DFT results

Calculations on NiAgCu2 [R-3m] with DFT-LDA (remark: doubtful: it includes the strain energy of another functional's geometry) yield a ΔE_f of 0.16 eV per atom.
With r²SCAN+SOC, we obtain for Mg4ScRh5 [P4/mmm] (remark: doubtful: it includes the strain energy of another functional's geometry) a ΔE_f of -0.61 eV per atom.
With r2SCAN meta-GGA, we obtain for LaPt2Zn4 [P4_2/mnm] a ΔE_f of -0.74 eV per atom.
Calculations on Mg8CuAuO10 [P4/m] with r2SCAN meta-GGA yield a ΔE_f of -2.39 eV per atom.
With OFR2, we obtain for SrAgCuGe2 [I-4m2] (remark: doubtful: it includes the strain energy of another functional's geometry) a ΔE_f of -0.35 eV per atom.
With r²SCAN+D3(BJ), we obtain for ordered CdI1.5Br0.5 [Pm] a ΔE_f of -1.02 eV per atom.
Calculations on NbRhCuIn [F-43m] with HSE06 hybrid DFT (remark: doubtful: it includes the strain energy of another functional's geometry) yield a ΔE_f of -0.36 eV per atom.
Calculations on Rb2TeBr4I2 [I4/m] with HSE06 hybrid DFT yield a ΔE_f of -1.08 eV per atom.
With N12, we obtain for Co4Hf2Si3Ge [Amm2] a ΔE_f of -0.92 eV per atom.
With r2SCAN meta-GGA, we obtain for Sc3Ta2NbC6 [C2/m] a ΔE_f of -0.87 eV per atom.
Calculations on ZrSn3S8 [P2/m] with rev-vdW-DF2 yield a ΔE_f of -0.78 eV per atom.
With vdW-DF-C09, we obtain for Li2TlCl3 [Immm] a ΔE_f of -1.75 eV per atom.
Calculations on cubic CoSe2 [Pa-3] with SCAN (remark: doubtful: it includes the strain energy of another functional's geometry) yield a ΔE_f of -0.26 eV per atom. In experiments on CoSe2 (Pa-3), the formation enthalpy is -105.5 kJ/mol, or -0.3645 eV/atom (298.15 K, selected mean of calorimetric and electrochemical cell values).
With r2SCAN meta-GGA, we obtain for Au3Zn8 [C2/m] a ΔE_f of -0.15 eV per atom.
With rVV10, we obtain for Y2ScH3I6 [Cm] a ΔE_f of -1.40 eV per atom.
With DFT (PBEsol), we obtain for Nb6Mo2CoNi3Cu4 [Fmm2] a ΔE_f of 0.08 eV per atom.
Calculations on Li2SiO3 [Cmc21] with revTPSS (remark: doubtful: it includes the strain energy of another functional's geometry) yield a ΔE_f of -2.57 eV per atom. Measurements on it find a formation enthalpy of -1648.1 kJ/mol (298 K).
With SevenNet-l3i5 (machine-learned potential), we obtain for IrRh [Pmmn] a ΔE_f of -0.03 eV per atom.
With DFT-LDA, we obtain for Mo2Ga2C [P6_3/mmc] (remark: doubtful: it includes the strain energy of another functional's geometry) a ΔE_f of -0.21 eV per atom.
With r2SCAN meta-GGA, we obtain for Mg2RuSn [P6_3/mmc] a ΔE_f of -0.18 eV per atom.
Calculations on Sr2AgPdNi8 [P-6m2] with BEEF-vdW (remark: doubtful: it includes the strain energy of another functional's geometry) yield a ΔE_f of -0.04 eV per atom.
With WC, we obtain for NiAg2Cu4 [R3m] (remark: doubtful: it includes the strain energy of another functional's geometry) a ΔE_f of 0.14 eV per atom.
With HSE06 hybrid DFT, we obtain for ordered Na0.25Li0.75BC [P-6m2] a ΔE_f of -0.29 eV per atom.
With DFT-LDA, we obtain for MoCrC [P3m1] (remark: doubtful: it includes the strain energy of another functional's geometry) a ΔE_f of -0.09 eV per atom.
Calculations on Pd3Ag2Sn [Cmmm] with PET-OMat-S (machine-learned potential) yield a ΔE_f of -0.30 eV per atom.
Calculations on Ti3Pt4Si4 [Immm] with SCAN+rVV10 yield a ΔE_f of -1.04 eV per atom.
Calculations on Pt2AuCu [R-3m] with PET-OMAD-S (machine-learned potential) yield a ΔE_f of -0.06 eV per atom.
Calculations on MoW3ReS9Te [Cm] with MACE-MPA-0 (machine-learned potential) (remark: doubtful: it includes the strain energy of another functional's geometry) yield a ΔE_f of -0.66 eV per atom.
Calculations on NaLiMn2Cl6 [R3] with DFT-LDA yield a ΔE_f of -1.41 eV per atom.
Calculations on Nb3Mo3AgAl [R3] with PET-MAD-S 1.6 (machine-learned potential) yield a ΔE_f of 0.01 eV per atom.
With r²SCAN+rVV10, we obtain for CsRbMgFeH6 [P3m1] a ΔE_f of -0.31 eV per atom.
With r²SCAN-L, we obtain for AlNiTe2Br2 [P-1] (remark: doubtful: it includes the strain energy of another functional's geometry) a ΔE_f of -0.59 eV per atom.